formula  symmetry  theory  remark  top optical phonon [cm⁻¹]
CuSeO3  P-1  r²SCAN+D3(BJ)  not the ground state; without LO-TO splitting  806
cubic Ti6PdAu  Pm-3  PET-OMAD-S (machine-learned potential)  without LO-TO splitting  286
tetragonal Ba2MgAl7  P-4m2  SevenNet-0 (machine-learned potential)  without LO-TO splitting  266
tetragonal Li2CdSnSe4  I-42m  SevenNet-l3i5 (machine-learned potential)  without LO-TO splitting  331
trigonal La2YO3  P-3m1  DFT (r2SCAN)  without LO-TO splitting  381
hexagonal Mg2CaBN3  P63/mmc  SevenNet-0 (machine-learned potential)  without LO-TO splitting  1778
cubic LiScAuTl  F-43m  DFT (PBEsol)  without LO-TO splitting  329
cubic KNa2Bi  Fm-3m  DFT (PBEsol)  without LO-TO splitting  147